Simulation summary

BaMgSe2 in R-3m, No. 166, at 4 GPa by DFT-LDA → calculated minimum direct band gap 1.954 eV
Mg3P2 in P-3m1, No. 164 by DFT (PBEsol) (remark: without LO-TO splitting) → highest-frequency Γ mode without LO–TO splitting 337 cm^-1
BiInSb2Te6 in R3m by r2SCAN+D3(BJ) → lattice constant a 4.307 Å, c-axis lattice parameter 61.42 Å, ρ_calc 6.729 g/cm³, average nearest-neighbor distance ⟨d_NN⟩ 3.019 Å
ordered Mg0.5Zn0.5O in R3m, No. 160, -1.5% biaxial strain parallel to (10-10) by rigid-ion Morse (force field) → strain energy 2.700 meV atom⁻¹, average in-plane stress (tensile positive) -2.393 GPa